DFT results

Crystal; Symmetry; Case; Functional; Remark; Result
BaPo; Fm-3m; -; DFT (PBEsol); -; birefringence (n_e − n_o) 0.000
indium gallium nitride (InGa3N4); P-4m2; uniaxial strain ε = +2.25% along [100]; PBEsol on HSE06 bands + spin-orbit coupling; -; "isotropically averaged electron mobility μ_e at 300 K 1970 cm² V⁻¹ s⁻¹; longitudinal electron mobility (parallel to stress, 300 K) 2043 cm² V⁻¹ s⁻¹; electron mobility μ_e at 300 K averaged over directions normal to the stress axis 1933 cm² V⁻¹ s⁻¹; direction-averaged hole drift mobility at 300 K 87.81 cm² V⁻¹ s⁻¹; longitudinal hole mobility μ_h (along the stress, T = 300 K) 20.51 cm² V⁻¹ s⁻¹; average hole mobility perpendicular to the stress at 300 K 121.5 cm² V⁻¹ s⁻¹"
Hf2ZrSe4S2; Cm; -; DFT (r2SCAN); doubtful; total (electronic + ionic) dielectric constant 34.5
Ag2InAlS2Se2; C2; -; MACE-MPA-0+D3(BJ) (machine-learned potential); -; highest zone-center phonon frequency of the computed cell 427.3 cm^-1
sodium gold cobalt oxide (Na2AuCoO4); Cm; (100) plane strained biaxially by +0.75%; r²SCAN+rVV10; -; "largest atomic spin magnetic moment 1.621 Bohr magnetons; E(ε) − E(0) 0.540 meV/atom; average in-plane stress (σ_xx + σ_yy)/2 (tensile > 0) 0.843 GPa"
magnesium hafnium oxide (Mg2HfO4); C2/m; -; PET-OMAD-S (machine-learned potential); -; "G_Hill 61.10 GPa; VRH Young's modulus 159.6 GPa; Poisson's ratio (Voigt–Reuss–Hill average) 0.306; v_L (polycrystal) 6.344 km s⁻¹; shear sound speed (polycrystalline) 3.352 km s⁻¹; Debye temperature from elastic wave velocities 478.2 K"
SrCaY2Au4Zn4; C2/m; +1.2% biaxial strain in the (001) plane; HISS; -; "E(ε) − E(0) 1.928 meV/atom; average in-plane stress (σ_xx + σ_yy)/2 (tensile > 0) 1.158 GPa"
Sn2Si7C; R3m; (0001)-plane biaxial strain: +1.5%, cell clamped out of plane; MACE-MPA-0 (machine-learned potential); -; minimum optical phonon frequency ω_min at the Γ point (imaginary modes negative) 47.76 cm^-1